First-principles data

formula, symmetry, case, functional, remark, result, measured
beta-SrSi2, I41/amd, -2.4% uniaxial strain along [001], DFT (PBEsol), -, "density of states within about 0.2 eV of the Fermi level 0.289 states/eV per atom; energy relative to the unstrained cell 5.929 meV/atom; uniaxial stress, positive in tension -3.667 GPa", -
BaEu3O4, Pm-3m, -, MACE-MPA-0 (machine-learned potential), -, volume 18.1 Å³ per atom, -
cobaltosic oxide (Co3O4), "Fd-3m, no. 227", -, DFT (PBEsol), -, largest spin moment on one atom 2.185 μB, "ordered moment 3.25 μB (for Co, 4.2 K, Co2+ site)"
Sr2MgIrO6, "Fm-3m, no. 225", biaxially strained by -1% in the (111) plane, DFT (PBE), -, lattice constant a 7.923 Å; density 6.515 g/cm³; mean distance to the nearest neighbour 2.116 Å; shortest distance from Sr to its first shell of neighbours 2.785 Å; longest distance from Sr to its first shell of neighbours 2.829 Å; strain normal to the (111) plane 0.767 %, -
Ge2TeSe, -, "sheet, -1% uniaxial strain along a shortest lattice vector", DFT-LDA, -, theoretical band gap 0.82 eV, -
CdSn4S5, "I4/mmm, no. 139", "+1.5% biaxial strain in (001), no Poisson relaxation", vdW-DF-C09, -, "energy relative to the unstrained cell 4.809 meV/atom; mean in-plane stress, positive in tension 2.089 GPa", -
WMoSe4, -, sheet, DFT (PBEsol), -, theoretical band gap 1.55 eV, -
lithium hexafluoroplatinate(IV) (Li2PtF6), "P4_2/mnm, no. 136", -, DFT (PBE), doubtful, electron effective mass 2.27 electron masses, -
Zn3InAlO6, "R3m, no. 160", biaxially strained by -1% in the (0001) plane, DFT (PBEsol), -, electron effective mass 0.24 electron masses, -
MgZnSi2N4, "Pc, no. 7", under 20 GPa, DFT (PBEsol), -, volume 9.6 Å³ per atom, -
gallium monosulfide (GaS), -, "sheet, in-plane uniaxial ε = -0.5%, ⊥ shortest lattice translation", DFT (PBE), -, theoretical smallest direct gap 2.495 eV, -
FePtPdNi, "Pmmm, no. 47", -, DFT (PBE), -, magnetic moment 1.18 μB per atom, -